DFT results

1. clean Ir(111), surface Ir atom (bonded to 9 Ir, and to C and Ir of the adsorbate; 0.2 Å above the adsorbate-free surface's top heavy atom) beside intact adsorbed (1,5-cyclooctadiene)(ethylcyclopentadienyl)iridium, coverage 0.63 per nm²: RPBE ΔSCF on r2SCAN+rVV10 geometries (remark: its lab check passed, but had no case like this; partly dissociated, with a bond stretched by over 18%) core-level Ir 4f7/2 binding energy (from the Fermi level, calibrated to one measured line) 60.51 eV, core-level Ir 4f7/2 binding-energy shift (relative to the substrate's own line) -0.30 eV